Simulation summary

Q: What does r2SCAN+rVV10 give for a single Na adatom on clean AlN(10-10)?
A: The distance to the nearest N atom (at its lowest site) is 2.50 Å, the height above the clean surface's outermost atom (at its lowest site) is 1.90 Å, the Bader charge (at its lowest site) is 0.81 e and the magnitude of its Hirshfeld spin moment (at its lowest site) is 0.22 μB.

Task: estimate the rev-vdW-DF2 result for single Ga adatom, θ-TaN(0001) with full NH coverage in place of the next N (remark: an idealized termination).
Answer: distance to the nearest N atom (at the easiest hop's saddle) 2.15 Å, height above the clean surface's outermost atom (at the easiest hop's saddle) 0.64 Å, Bader charge (at the easiest hop's saddle) 0.55 e and magnitude of its Hirshfeld spin moment (at the easiest hop's saddle) 0.00 μB